First-principles data

According to PBEsol ΔSCF on r²SCAN+rVV10 geometries, a surface Co atom (bonded to 9 Co, and to Cl of the adsorbate; 0.1 Å above the adsorbate-free surface's top heavy atom; one of 4 alike) beside intact adsorbed HfCp2Cl2 on bare Co(0001) (coverage 1.19 per nm²) (remark: its lab check passed, but had no case like this; about the mean of a spin-split line) has a binding energy offset of the cobalt 2p3/2 photoemission peak from the substrate's own peak of -0.23 eV. According to PBEsol ΔSCF on r²SCAN geometries, an O atom (bonded to 1 Si at 1.65 Å, 2 Hf at 2.35 to 2.54 Å and 1 Zr at 2.40 Å; bonded to the added Si; 4.1 Å into the orthorhombic Hf0.5Zr0.5O2 from the electrode's outer plane that the polarization points towards) at Si on Zr's site (3.5 Å into the orthorhombic Hf0.5Zr0.5O2 from the electrode's outer plane that the polarization points towards) in a stack of W(001)/orthorhombic Hf0.5Zr0.5O2/W(001) stack with 6.0 extra O atoms per nm² (remark: atoms' shifts narrowly missed their lab check; one small model of the interface; the stack has a lower, rebuilt form; atoms move off their sites; the shift's zero is unsure by a few tenths of an eV) has a chemical shift of the O 1s line relative to its mean in defect-free orthorhombic Hf0.5Zr0.5O2 3 to 5.5 Å from the metal of 1.51 eV, an initial-state part of the O 1s shift (relative to the mean line 3 to 5.5 Å from the metal in the orthorhombic Hf0.5Zr0.5O2 without the defect) of 1.12 eV and a final-state (screening) part of the O 1s shift (relative to the mean line 3 to 5.5 Å from the metal in the orthorhombic Hf0.5Zr0.5O2 without the defect) of 0.39 eV. At the DD-PBE0 on HSE06 geometries level, strontium-site sodium next to strontium-site sodium in antiferrodistortive strontium titanium trioxide (charge -1, spin 1/2, about C1 symmetry, nucleus: O with 2 Ti at 1.89 to 2.08 Å and 2 Sr at 2.63 to 2.73 Å, 2.65 Å from the atom with the most spin, mean of 2 alike) (remark: this charge is never the stable one; some of the distortion may be the host's own) shows a Fermi contact hyperfine coupling a_iso of ¹⁷O of -9.94 MHz, an anisotropic part b of the ¹⁷O hyperfine interaction (A∥ = a_iso + 2b) of -15.7 MHz, an eQV_zz/h at the ¹⁷O nucleus of -1.99 MHz and a spin density integrated over the atom's Voronoi cell of 0.095 electrons. At the harmonic transition-state theory on rev-vdW-DF2 level, the reaction Ru(Me-amd)2(CO)2* → Ru(CH3NC(CH3)NCH2)(Me-amd)(CO)2* + H* on Al-terminated RuAl(100) precovered with 1.9 CH3CH(CH2)CH3 per nm² (1.61 nm² cell, Me-amd: N,N'-dimethylacetamidinate) (remark: this method missed its lab check on clean surfaces' barriers; any barrier to entering the layer is left out; may be too fast, as any rise to the separated fragments isn't counted) shows a log10 of the reactive sticking coefficient at 300 °C, neglecting site blocking by the layer of 0.0. According to r²SCAN-D4/SMD//B3LYP-D4, the aqueous cleavage of the In-N bond of In(OH)F(H2O)-NHIn(OH)2(H2O) (a cluster model of InN) by HF with H3O⁺ (3 further explicit waters, etchant at 1 mol/L, its parts already together, a path on which the metal first binds the new group) (remark: this method missed its lab check; includes the metal's uptake of water; the metal may hold too few waters; forms with a further bridge, which can be much lower, were left out) has a Gibbs free energy of the reactant complex relative to the separated reactants at 25 °C of -119.9 kJ mol⁻¹, a Gibbs energy of the second transition state relative to the separated reactants (In-O forms, In-N breaks and H transfer, 25 °C) of -57.6 kJ/mol and a ΔG of the product complex vs. separated reactants (25 °C) of -159.9 kJ mol⁻¹. At the BEEF-vdW on rev-vdW-DF2 geometries level, an ordered monolayer of the alkyne C6H10 (R-C≡CH → RCC* + ½ H2, R = butyl) on clean Au(111) (packing density 3.92 molecules/nm², 2 per supercell) (remark: this kind of calculation missed its lab check; such changes were mostly too negative; without the herringbone reconstruction) shows a work function difference (coated minus uncoated) of -1.90 eV. According to HISS, O vacancy with added S near the amorphous SiO2/amorphous InGaZnO4 interface (1.3 Å deep in a-InGaZnO4, measured from interface 1) (remark: one site in one model; a metastable level in HSE06; the glass itself may hold the carrier; includes a wider rearrangement of the stack; an unsure charge correction; the same calculation in HSE06 missed its lab check) has a (+4/+3) charge transition level above the VBM of amorphous InGaZnO4 of 2.96 eV. According to harmonic transition-state theory on rev-vdW-DF2, the surface reaction ZrF4* + AlH3* → AlH3F* + ZrF3* on an Al-terminated (110) slab of D0_23 ZrAl3 (remark: this method missed its lab check on barriers) has a lg(kf/s⁻¹) at 200 °C, site-normalised, unit coverages of 0.0, a lg(kf/s⁻¹) at 300 °C, site-normalised, unit coverages of 2.4, a lg(kf/s⁻¹) at 400 °C, site-normalised, unit coverages of 4.1 and a log10 of the reverse rate constant in s⁻¹ at 300 °C, per site at unit coverages of 10.0. According to RPBE on r²SCAN geometries, Be dissolved in nickel monoaluminide (NiAl) [No. 221] (chemical-potential range limited by precipitation of the pure elements or by vacancies forming spontaneously, without other compounds as competing phases) (remark: the same calculation in r2SCAN missed its lab check; this route is in doubt) has an equilibrium activation energy for diffusion by the Ni vacancy mechanism, relative to its most stable site (Ni-rich limit) of 5.06 eV, an equilibrium Ea for Al-vacancy-assisted diffusion from the ground-state site, Ni-rich of 2.57 eV, an equilibrium Ea for Ni-vacancy-assisted diffusion from the ground-state site, Al-rich of 2.17 eV and an equilibrium activation energy for diffusion by the Al vacancy mechanism, relative to its most stable site (Al-rich limit) of 3.84 eV. At the rev-vdW-DF2 level, the band of the bend of OH bonded to three La (the 4th highest in wavenumber of 4 such; one mode per cell) at the reacting site after the step O-H* + O-HfCl3* → (O)2HfCl2* + HCl (earlier: HfCl4 binds at O-H and loses Cl as HCl) on hydroxylated hexagonal La2O3(0001), with 10.0 OH per nm² (1.2 nm² cell) (remark: not checked against measurements; one of several forms of this termination; the product may have lower forms; less sure, as it couples to atoms that were held) shows an IR band intensity per simulation cell (electric field along the surface normal) of 0.5 km/mol. According to r²SCAN, C_i diffusion in niobium disilicide (NbSi2) [No. 180] (highest-energy transition state of (001) in-plane migration, C with 2 Si and 1 Nb neighbors) has a net Bader charge of carbon of -2.25 e and a Bader atomic volume of carbon of 12.0 Å^3. At the r²SCAN+rVV10 level, germanium-site magnesium in ordered GeSe0.75S0.25 [No. 2] (ordered alloy, Wyckoff 2i, site coordination 1 S + 2 Se, d_avg = 2.53 Å) shows a shortest Mg–S separation, defect charge 0 of 2.47 angstrom and a magnesium displacement from the lattice site in the 0 charge state of 0.18 angstrom.